First-principles data

When amorphous Sb21Si18S61 is calculated with r2SCAN with HSE06's shift (remark: a learned potential made the glass), the refractive index at 1550 nm is 2.335.
We ran r2SCAN with HSE06's shift on Ga30Ge8As14Se48 glass (remark: a learned potential made the glass) and found that its refractive index at 1550 nm is 2.878.